Relaxed structures from a DFT study of interstitial H near the interface of HfO2 on Ge(001)

They can include metastable forms and reference structures, such as a clean host or a free molecule. Learned potentials proposed many of the starting structures, and made any amorphous part.

A periodic cell (Ge176H9Hf74O172, charge -1), relaxed in HSE06:
431
Lattice="11.3521 11.3521 0 -11.3521 11.3521 0 -0.0988 -0.4446 27.7928" pbc="T T T"
Ge 0.347 2.414 0.487
Ge -3.173 5.519 0.532
Ge -5.459 7.941 0.518
Ge 5.84 7.975 0.507
Ge -0.256 8.767 0.453
Ge 0.354 13.806 0.485
Ge -0.265 20.106 0.479
Ge 3.287 5 0.625
Ge -8.694 11.394 0.628
Ge 2.658 11.427 0.605
Ge -3.231 16.889 0.552
Ge -2.551 11.265 0.692
Ge 8.787 11.27 0.702
Ge -6.26 14.592 0.651
Ge 5.122 14.592 0.67
Ge 3.317 16.345 0.671
Ge -1.522 7.022 1.685
Ge -4.257 9.777 1.732
Ge 7.077 9.782 1.732
Ge -1.547 18.37 1.698
Ge 1.459 4.074 1.926
Ge 4.193 6.889 1.933
Ge -7.155 12.729 1.937
Ge 4.205 12.732 1.938
Ge 1.467 15.436 1.949
Ge 4.225 18.243 1.949
Ge 1.301 9.91 1.963
Ge -4.441 15.449 2.048
Ge 6.954 15.451 2.044
Ge 1.305 21.24 1.986
Ge -1.261 1.372 2.086
Ge -1.259 12.734 2.07
Ge -0.058 5.593 3.152
Ge -5.683 11.226 3.198
Ge 5.666 11.228 3.205
Ge -0.064 16.949 3.161
Ge -2.859 8.402 3.259
Ge 2.773 8.412 3.255
Ge -2.862 14.096 3.344
Ge -2.875 19.762 3.266
Ge 2.788 19.754 3.27
Ge -8.577 14.027 3.449
Ge 8.5 14.092 3.361
Ge 5.617 5.6 3.464
Ge 0.011 11.254 3.52
Ge 2.783 14.025 3.455
Ge 5.65 16.946 3.467
Ge 0.016 22.596 3.533
Ge -1.435 4.223 4.709
Ge 1.356 6.972 4.652
Ge -7.111 9.838 4.675
Ge 4.235 9.833 4.668
Ge -4.272 12.608 4.69
Ge 7.079 12.609 4.699
Ge -1.445 15.571 4.702
Ge 1.358 18.322 4.659
Ge -4.26 7.046 4.776
Ge 7.073 7.043 4.772
Ge -1.48 9.792 4.764
Ge -7.153 15.487 4.806
Ge 4.215 15.486 4.8
Ge -1.487 21.147 4.774
Ge -9.935 12.666 4.915
Ge 1.416 12.661 4.905
Ge 2.761 5.585 6.135
Ge -0.023 8.374 6.131
Ge -5.68 14.049 6.133
Ge 5.678 14.055 6.138
Ge 2.777 16.937 6.128
Ge -0.026 19.724 6.133
Ge -0.048 2.792 6.194
Ge -2.839 5.621 6.171
Ge -5.708 8.454 6.159
Ge 5.637 8.456 6.157
Ge -8.478 11.22 6.213
Ge -2.888 11.23 6.155
Ge 2.872 11.219 6.202
Ge 8.468 11.243 6.168
Ge -0.045 14.141 6.178
Ge -2.848 16.969 6.162
Ge -4.27 4.158 7.54
Ge -7.157 7.013 7.535
Ge 4.186 7.011 7.53
Ge -1.464 12.668 7.545
Ge -4.274 15.502 7.532
Ge -1.473 1.336 7.573
Ge 1.389 4.2 7.607
Ge -1.417 7.01 7.611
Ge 1.406 9.788 7.551
Ge -4.292 9.857 7.603
Ge 7.065 9.851 7.593
Ge -7.069 12.672 7.612
Ge 4.28 12.667 7.595
Ge 1.394 15.549 7.585
Ge -1.43 18.356 7.605
Ge 1.391 21.146 7.553
Ge -0.033 -0.119 8.946
Ge -5.72 5.588 8.93
Ge 5.617 5.577 8.915
Ge -0.015 11.237 8.937
Ge -2.857 2.786 8.995
Ge 2.827 2.755 8.991
Ge -0.018 5.597 9.042
Ge -8.566 8.391 8.995
Ge 2.797 8.398 9.008
Ge -2.829 8.467 9.005
Ge 8.522 8.466 9.007
Ge 5.681 11.265 9.021
Ge -2.849 14.104 8.961
Ge 2.847 14.127 8.969
Ge -0.007 16.946 9.018
Ge -5.687 11.251 9.051
Ge 1.37 1.317 10.335
Ge -4.29 7.019 10.317
Ge 7.047 7.003 10.292
Ge 1.409 12.67 10.309
Ge -1.399 4.151 10.44
Ge 4.222 4.215 10.418
Ge -7.173 9.826 10.4
Ge 4.244 9.819 10.377
Ge -4.238 12.704 10.402
Ge 7.103 12.699 10.4
Ge -1.392 15.474 10.383
Ge 4.229 15.57 10.425
Ge 1.373 7.03 10.476
Ge -1.386 9.87 10.464
Ge 9.935 9.876 10.476
Ge 1.349 18.389 10.464
Ge -2.842 5.667 11.733
Ge -5.723 8.388 11.746
Ge 2.82 11.281 11.726
Ge -2.858 16.954 11.655
Ge -0.05 2.614 11.835
Ge 5.654 8.377 11.769
Ge -8.652 11.218 11.784
Ge 0.049 14.033 11.802
Ge -5.693 14.103 11.78
Ge 5.691 14.139 11.789
Ge 2.743 5.578 11.887
Ge -2.754 11.375 11.853
Ge 8.619 11.448 11.863
Ge 2.768 16.969 11.866
Ge 0.008 8.461 11.974
Ge 0.032 19.84 11.967
Ge -4.29 9.93 13.04
Ge 7.122 9.917 13.02
Ge -4.076 4.092 13.135
Ge -7.218 12.694 13.069
Ge 4.196 12.727 13.13
Ge -4.119 15.447 13.091
Ge 1.294 4.111 13.234
Ge -1.501 18.308 13.191
Ge -7.154 7.031 13.257
Ge -1.455 6.982 13.335
Ge 4.197 7.001 13.253
Ge 1.491 9.962 13.307
Ge 1.352 15.514 13.271
Ge -1.314 12.717 13.398
Ge -1.127 1.096 13.514
Ge -10.101 10.089 13.503
Ge -5.451 5.673 14.32
Ge -5.424 17.045 14.312
Ge 5.579 11.192 14.381
Ge -5.79 11.273 14.376
Ge -2.232 3.146 14.499
Ge -0.577 5.024 14.49
Ge -3.148 8.384 14.514
Ge 8.312 8.39 14.492
Ge -2.278 14.671 14.542
Ge -0.556 16.459 14.451
Ge 2.781 2.685 14.588
Ge 3.205 8.8 14.623
Ge -8.161 8.896 14.565
Ge 2.664 13.923 14.649
O -4.567 7.247 14.718
O 6.837 7.238 14.714
Ge 0.314 11.495 14.873
O -6.871 10.091 15.208
O 4.429 10.057 15.207
H -10.028 12.243 15.315
Ge -0.553 20.755 15.439
H 6.354 11.912 15.501
H -5.001 12.015 15.468
O 1.51 12.755 15.494
O -7.37 14.674 15.614
O -9.518 12.939 15.75
H -0.11 5.307 15.907
H -0.127 16.795 15.868
O -5.43 16.629 16.04
O -5.503 5.275 16.052
O 3.564 14.23 16.105
O -2.761 3.069 16.191
O 3.099 5.745 16.216
O -8.397 8.456 16.236
O 2.628 8.531 16.229
O -3.308 8.839 16.224
O 8.057 8.773 16.248
O -2.742 14.424 16.222
O -0.325 10.76 16.303
O 3.051 17.003 16.307
O 0.403 19.656 16.518
O -2.852 5.987 16.681
O -2.851 17.276 16.723
O 10.478 10.58 16.757
Hf -4.662 7.162 16.872
Hf 6.654 7.179 16.854
O 0.17 7.823 16.894
O 5.017 8.095 17.216
Hf 4.119 4.456 17.322
Hf 1.984 18.352 17.337
Hf 1.942 6.859 17.365
O -6.249 8.072 17.44
O 2.251 10.762 17.408
O -6.995 12.043 17.447
O 4.421 12.045 17.431
Hf -3.778 4.221 17.48
Hf -7.142 9.852 17.47
Hf 4.202 9.904 17.504
O -9.204 10.62 17.466
O -3.091 11.926 17.524
O -5.555 14.397 17.477
O 5.851 14.423 17.51
Hf -3.87 15.546 17.471
Hf 4.068 15.792 17.494
O 8.286 11.89 17.652
Hf 2.508 12.744 17.693
Hf 0.553 9.636 17.845
O -5.139 10.428 17.8
O 6.264 10.388 17.834
O 2.394 3.249 17.892
O 0.327 5.637 17.929
O 0.298 17.272 17.867
Hf -5.045 12.517 18.031
Hf 6.343 12.512 18.023
Hf -8.878 12.555 17.96
Hf -1.424 6.871 18.079
Hf -3.08 9.946 18.116
Hf 8.366 9.862 18.078
O 2.228 14.772 18.072
Hf -1.624 17.948 18.273
Hf 0.385 21.173 18.255
O -5.339 5.639 18.405
O 5.855 5.65 18.367
O -1.357 8.918 18.386
O -3.575 7.768 18.548
O -1.303 19.889 18.527
O 7.688 7.726 18.577
O 0.465 12.655 18.553
Hf -1.621 12.989 18.645
O 0.502 1.116 18.696
Hf -1.541 1.496 18.704
O 2.904 5.575 18.775
O 2.045 8.309 18.791
O 2.921 17.1 18.822
O -0.815 3.456 18.921
O -0.923 15.022 18.859
O 1.825 19.653 18.927
O -2.832 5.264 18.985
O -3.384 14.078 18.951
O 8.057 14.066 18.988
O -3.077 16.59 19.033
Hf 1.05 4.191 19.114
Hf 0.914 15.728 19.199
O 9.919 10.842 19.334
O -1.612 11.134 19.397
O -7.298 9.868 19.547
O 4.09 9.939 19.549
O 0.93 10.296 19.781
O 2.868 12.548 19.756
O 4.293 15.113 19.846
Hf -4.415 6.516 19.934
O -5.591 12.262 19.92
O 5.779 12.294 19.907
O -1.035 6.734 20.029
O -3.78 10.144 20.046
O 7.643 10.156 20.037
O -8.456 12.447 19.962
O -7.053 15.062 19.998
Hf -4.581 17.821 19.954
O -10.365 10.356 20.084
O -1.125 17.474 20.194
Hf -2.235 3.969 20.448
Hf -2.203 15.447 20.538
O -5.351 8.169 20.586
O 5.969 8.185 20.577
Hf 0.929 12.223 20.56
Hf -8.861 9.114 20.75
Hf 2.466 9.147 20.652
Hf -5.673 10.26 20.733
Hf 5.733 10.27 20.716
O -1.365 13.311 20.741
O 1.183 14.3 20.743
O -1.325 1.721 20.778
O 1.243 2.92 20.763
O 1.321 5.436 20.83
Hf 3.422 5.424 20.773
Hf 3.465 16.803 20.786
Hf 0.972 0.902 20.933
Hf 4.422 13.452 20.885
O 1.327 16.829 20.928
Hf -6.884 13.418 21.011
Hf 9.254 10.309 21.221
Hf -2.159 10.433 21.209
O -3.426 5.443 21.322
O 3.366 7.366 21.259
O -3.494 16.87 21.372
O 3.386 18.702 21.353
O -5.93 5.786 21.468
O 5.364 5.795 21.498
O -0.844 4.507 21.801
Hf -0.424 6.763 21.87
O -1.945 19.825 21.94
O 0.867 8.392 21.993
O -1.941 8.595 21.955
O 4.14 9.574 22.049
O 1.984 10.902 21.963
O -0.848 15.712 22.031
Hf -0.386 17.999 21.997
O -3.236 3.089 22.098
O -7.197 9.567 22.089
O -0.497 11.262 22.136
O -3.279 14.509 22.126
O 0.858 19.665 22.062
O -9.365 10.875 22.185
O 10.843 11.111 22.267
O 5.388 11.703 22.323
Hf -6.197 7.745 22.412
Hf 5.095 7.764 22.401
O -5.981 11.709 22.365
Hf 1.002 4.02 22.502
O 3.034 4.455 22.527
O 8.246 11.561 22.466
O -3.125 11.669 22.453
O -8.184 13.136 22.54
O 3.192 13.15 22.459
O 5.377 14.491 22.526
Hf 1.07 15.289 22.546
O 3.095 15.77 22.489
Hf -4.575 4.555 22.731
O 6.738 9.298 22.748
O -6.02 14.504 22.652
Hf -1.813 1.816 22.814
O -4.603 9.318 22.762
Hf -1.759 13.297 22.809
Hf -4.608 15.927 22.775
O 0.299 2.061 23.14
Hf 0.595 9.914 23.3
Hf 3.574 11.269 23.303
O 0.286 13.493 23.35
O 0.788 5.863 23.449
O -1.789 6.501 23.424
O -4.58 6.764 23.375
O 6.713 6.777 23.406
Hf -7.76 11.266 23.435
Hf 0.628 21.155 23.427
O 0.82 17.161 23.497
O -1.787 17.808 23.498
Hf -2.993 8.201 23.719
Hf 8.332 8.153 23.739
Hf 6.688 11.127 23.903
Hf -4.629 11.159 23.921
Hf -7.592 14.634 24.001
Hf 3.853 14.593 23.951
O 2.4 9.811 24.228
O 4.54 7.525 24.338
O -8.898 9.746 24.325
O -1.795 3.366 24.439
O -6.741 7.504 24.356
O -0.995 9.096 24.374
O -1.015 20.368 24.431
O -1.91 14.743 24.484
O 1.709 3.691 24.576
O 1.859 15.048 24.611
O -3.988 4.654 24.662
O -6.38 10.476 24.744
O 4.928 10.475 24.684
O -1.957 12.288 24.653
O 9.504 12.273 24.685
O -4.079 16.035 24.717
O 4.855 16.097 24.805
O 4.734 4.789 24.882
O -3.342 9.904 24.949
O 7.999 9.896 24.937
O -8.41 12.766 24.946
O 3.055 12.755 24.883
O 6.936 12.92 24.898
O 0.347 11.222 25.032
O -4.528 12.927 24.966
Hf 0.96 1.747 25.099
Hf -2.038 5.385 25.059
O -10.995 11.149 25.079
Hf 1.078 13.11 25.186
Hf -2.088 16.717 25.151
Hf -5.279 6.304 25.3
Hf 5.996 6.325 25.319
Hf 1.424 5.744 25.397
O -3.238 7.026 25.51
Hf 1.442 17.045 25.451
O -3.28 18.39 25.532
Hf -7.709 8.807 25.642
Hf 3.588 8.868 25.581
Hf 9.797 10.533 25.628
Hf -1.538 10.585 25.602
O 2.146 7.522 25.792
Hf -2.943 13.642 25.819
Hf 8.495 13.654 25.808
O 2.198 18.811 25.829
O -0.372 5.704 26.103
O -0.373 17.019 26.127
O -0.32 2.324 26.642
O -0.286 13.73 26.641
O -6.103 7.805 26.682
O 5.185 7.845 26.673
O -2.738 4.107 26.946
O 2.516 4.851 26.863
H 0.343 7.947 26.95
O 2.551 16.17 26.904
O -2.756 11.865 27.044
O 8.593 11.851 27.038
H -5.873 13.747 27.041
H 5.483 13.759 27.047
O -2.782 15.464 26.977
H 0.322 19.282 26.971
O 3.314 9.982 27.223
O -8.008 9.931 27.276
O -4.655 6.037 27.626
O -1.445 9.705 27.591
O 9.893 9.689 27.617
O -9.866 12.174 27.626
O 1.519 12.236 27.587
O -4.703 17.417 27.63
